the gas-phase ion-pair formation e⁻ + Pd(MeCp)(allyl) → Pd(allyl)⁺ + MeCp⁻ + e⁻
functional: B2GP-PLYP-D3(BJ)//ωB97X-D3(BJ)
remark: not checked against measurements
thermochemical threshold Eth(0 K): 8.00 eV